First-principles data

Sr2MnSi2O7 melilite / r2SCAN meta-GGA / maximum atomic magnetic moment μ_max: 3.99 Bohr magnetons / magnetic polarization J: 0.00 T / energy change from FM to the most stable non-FM ordering: -3 meV per magnetic atom
yttrium magnesium germanide (YMgGe) in P-62m / r2SCAN meta-GGA / maximum atomic magnetic moment μ_max: 0.27 Bohr magnetons / magnetic polarization J: 0.16 T / magnitude of the spin polarisation P at the Fermi energy: 11 %
gadolinium zirconium nickel arsenide (GdZrNi2As2) in P-3m1 / r2SCAN meta-GGA / maximum atomic magnetic moment μ_max: 7.11 Bohr magnetons / magnetic polarization J: 0.83 T / magnitude of the spin polarisation P at the Fermi energy: 1 % / energy change from FM to the most stable non-FM ordering: 9 meV per magnetic atom
Pd-Au compound Pd3Au2 in P21/m / r2SCAN meta-GGA (remark: the magnetic order is undecided) / maximum atomic magnetic moment μ_max: 0.16 Bohr magnetons / magnetic polarization J: 0.06 T / magnitude of the spin polarisation P at the Fermi energy: 56 % / energy change from FM to the most stable non-FM ordering: 1 meV per magnetic atom
sodium vanadium oxide (NaV3O7) in Pnma / r²SCANh / maximum atomic magnetic moment μ_max: 0.68 Bohr magnetons / magnetic polarization J: 0.00 T / energy change from FM to the most stable non-FM ordering: -4 meV per magnetic atom
nickel oxide (Ni5O6) in C2/m / r²SCAN+U (remark: the magnetic order is undecided) / maximum atomic magnetic moment μ_max: 1.66 Bohr magnetons / magnetic polarization J: 0.22 T / energy change from FM to the most stable non-FM ordering: -46 meV per magnetic atom
Ba8Ta7MoO16N8 in P4mm / r2SCAN meta-GGA / maximum atomic magnetic moment μ_max: 0.39 Bohr magnetons / magnetic polarization J: 0.00 T / energy change from FM to the most stable non-FM ordering: -18 meV per magnetic atom
Hf-Zn compound Hf6Zn7 in R-3m / r2SCAN meta-GGA / maximum atomic magnetic moment μ_max: 0.63 Bohr magnetons / magnetic polarization J: 0.00 T / magnitude of the spin polarisation P at the Fermi energy: 0.00 % / energy change from FM to the most stable non-FM ordering: -17 meV per magnetic atom
Rb2Mn3S4 in Ibam / r²SCAN+rVV10 / maximum atomic magnetic moment μ_max: 4.07 Bohr magnetons / magnetic polarization J: 0.00 T / energy change from FM to the most stable non-FM ordering: -319 meV per magnetic atom
calcium vanadium oxide (Ca5VO6) in C2/m / r²SCAN+rVV10 / maximum atomic magnetic moment μ_max: 2.24 Bohr magnetons / magnetic polarization J: 0.00 T / energy change from FM to the most stable non-FM ordering: -12 meV per magnetic atom
TcMn2C in Pnma / r2SCAN meta-GGA / maximum atomic magnetic moment μ_max: 2.88 Bohr magnetons / magnetic polarization J: 0.00 T / magnitude of the spin polarisation P at the Fermi energy: 0.00 % / energy change from FM to the most stable non-FM ordering: -183 meV per magnetic atom
Zr-Mn-Pt compound ZrMnPt6 in P4/mmm / r2SCAN meta-GGA (remark: the magnetic order is undecided) / maximum atomic magnetic moment μ_max: 4.20 Bohr magnetons / magnetic polarization J: 0.46 T / magnitude of the spin polarisation P at the Fermi energy: 2 % / energy change from FM to the most stable non-FM ordering: 5 meV per magnetic atom
holmium manganese oxide (HoMnO4) in I41/amd / r²SCAN+rVV10 (remark: 4f moments left out) / maximum atomic magnetic moment μ_max: 1.44 Bohr magnetons / magnetic polarization J: 0.00 T / energy change from FM to the most stable non-FM ordering: -10 meV per magnetic atom
manganese orthotellurate (Mn3TeO6) in R-3 / HSE06 hybrid DFT / maximum atomic magnetic moment μ_max: 4.20 Bohr magnetons / magnetic polarization J: 0.00 T / energy change from FM to the most stable non-FM ordering: -19 meV per magnetic atom
UCrC2 in Pnma / r2SCAN meta-GGA / maximum atomic magnetic moment μ_max: 1.49 Bohr magnetons / magnetic polarization J: 0.00 T / magnitude of the spin polarisation P at the Fermi energy: 0.00 % / energy change from FM to the most stable non-FM ordering: -55 meV per magnetic atom
USbSe4 in C2/m / r2SCAN meta-GGA / maximum atomic magnetic moment μ_max: 1.39 Bohr magnetons / magnetic polarization J: 0.00 T / energy change from FM to the most stable non-FM ordering: -11 meV per magnetic atom
Tb-Ho-Co compound TbHoCo4 in F-43m / r2SCAN meta-GGA (remark: 4f moments left out) / maximum atomic magnetic moment μ_max: 1.44 Bohr magnetons / magnetic polarization J: 0.51 T / magnitude of the spin polarisation P at the Fermi energy: 74 % / energy change from FM to the most stable non-FM ordering: 33 meV per magnetic atom
cesium potassium tantalum iodide (Cs15KTa8I48) in F-43m / r²SCAN+rVV10 / maximum atomic magnetic moment μ_max: 0.69 Bohr magnetons / magnetic polarization J: 0.03 T / energy change from FM to the most stable non-FM ordering: 3 meV per magnetic atom
Ba7Al10 in R-3m / r2SCAN meta-GGA (remark: the magnetic order is undecided) / maximum atomic magnetic moment μ_max: 0.04 Bohr magnetons / magnetic polarization J: 0.02 T / magnitude of the spin polarisation P at the Fermi energy: 10 %
copper nickel manganese oxide (CuNiMnO4) in Imma / r²SCAN+U (remark: the magnetic order is undecided) / maximum atomic magnetic moment μ_max: 2.66 Bohr magnetons / magnetic polarization J: 0.00 T / energy change from FM to the most stable non-FM ordering: -57 meV per magnetic atom
cobalt niobium rhodium sulfide (Co8NbRh15S32) in Cm / r2SCAN meta-GGA / maximum atomic magnetic moment μ_max: 2.13 Bohr magnetons / magnetic polarization J: 0.02 T / energy change from FM to the most stable non-FM ordering: -61 meV per magnetic atom
L12 Mn3Sb / r2SCAN meta-GGA / maximum atomic magnetic moment μ_max: 4.00 Bohr magnetons / magnetic polarization J: 0.57 T / magnitude of the spin polarisation P at the Fermi energy: 49 % / energy change from FM to the most stable non-FM ordering: -119 meV per magnetic atom
barium iron oxide (Ba2FeO4) in P21/c / r2SCAN meta-GGA / maximum atomic magnetic moment μ_max: 2.79 Bohr magnetons / magnetic polarization J: 0.00 T / energy change from FM to the most stable non-FM ordering: -9 meV per magnetic atom
Fe-Ir compound Fe2Ir in P4/mmm / r2SCAN meta-GGA / maximum atomic magnetic moment μ_max: 3.39 Bohr magnetons / magnetic polarization J: 2.10 T / magnitude of the spin polarisation P at the Fermi energy: 42 % / energy change from FM to the most stable non-FM ordering: 20 meV per magnetic atom
Sr3TcO6 in P21/c / r2SCAN meta-GGA (remark: the magnetic order is undecided) / maximum atomic magnetic moment μ_max: 0.55 Bohr magnetons / magnetic polarization J: 0.08 T / magnitude of the spin polarisation P at the Fermi energy: 100 % / energy change from FM to the most stable non-FM ordering: 2 meV per magnetic atom
hafnium boride (Hf3B2) in P4/mbm / r2SCAN meta-GGA / maximum atomic magnetic moment μ_max: 0.12 Bohr magnetons / magnetic polarization J: 0.07 T / magnitude of the spin polarisation P at the Fermi energy: 11 %
cobalt boride (Co4B3) in C2/c / r2SCAN meta-GGA / maximum atomic magnetic moment μ_max: 1.26 Bohr magnetons / magnetic polarization J: 0.00 T / magnitude of the spin polarisation P at the Fermi energy: 0.00 % / energy change from FM to the most stable non-FM ordering: -13 meV per magnetic atom
Ag4Ga3Cr(SO4)8 in C2/m / r²SCANh (remark: the magnetic order is undecided) / maximum atomic magnetic moment μ_max: 2.42 Bohr magnetons / magnetic polarization J: 0.06 T
Nb3SiTe6 in Pnma / r²SCAN+D4 (remark: the magnetic order is undecided) / maximum atomic magnetic moment μ_max: 0.18 Bohr magnetons / magnetic polarization J: 0.02 T / magnitude of the spin polarisation P at the Fermi energy: 8 % / energy change from FM to the most stable non-FM ordering: 0.0 meV per magnetic atom
Gd8Lu7YO24 in P-1 / r2SCAN meta-GGA (remark: the magnetic order is undecided) / maximum atomic magnetic moment μ_max: 6.85 Bohr magnetons / magnetic polarization J: 0.00 T / energy change from FM to the most stable non-FM ordering: -1 meV per magnetic atom
Ba16MnSc7Mo8O48 in Fm-3m / r²SCAN+U / maximum atomic magnetic moment μ_max: 4.23 Bohr magnetons / magnetic polarization J: 0.13 T
Sc3SiN in P4/mbm / r2SCAN meta-GGA / maximum atomic magnetic moment μ_max: 0.14 Bohr magnetons / magnetic polarization J: 0.10 T / magnitude of the spin polarisation P at the Fermi energy: 15 % / energy change from FM to the most stable non-FM ordering: 9 meV per magnetic atom